Calculated properties

Within DFT (PBEsol), tetragonal Cd4MgS4Te (I-4m2, tetragonal) is found to have an incompressibility of 55 GPa.